When O on Se's site beside O on Se's site across the layer in free-standing monolayer 2H-MoSe2 is calculated with rev-vdW-DF2, the most stable charge with Fermi level in mid gap is 0.00 e. When W-site Ni paired with a neighbouring S vacancy in free-standing ML 2H-WS₂ is calculated with r2SCAN+rVV10, the most stable charge with Fermi level in mid gap is 0.00 e. When a single indium atom adsorbed on a suspended GaSe monolayer is calculated with HSE06, the most stable charge with Fermi level in mid gap is 1 e, the highest stable charge is 1 e and the lowest stable charge is -1 e. When Pt adatom on freestanding monolayer 1T-HfSe₂ is calculated with r2SCAN+rVV10, the most stable charge with Fermi level in mid gap is 0.00 e. We ran rev-vdW-DF2 on isolated gallium adatom on an unsupported 2H-MoS₂ monolayer and found that its most stable charge with Fermi level in mid gap is 1 e. We ran rev-vdW-DF2 on Ga-substitutional As in freestanding ML GaS and found that its most stable charge with Fermi level in mid gap is 0.00 e. We ran r2SCAN+rVV10 on Se-substitutional Pt in freestanding ML InSe and found that its most stable charge with Fermi level in mid gap is 0.00 e. When a single gold atom adsorbed on a suspended MoSi₂N₄ monolayer is calculated with dielectric-dependent range-separated hybrid r2SCAN, the most stable charge with Fermi level in mid gap is 0.00 e, the highest stable charge is 1 e and the lowest stable charge is -1 e.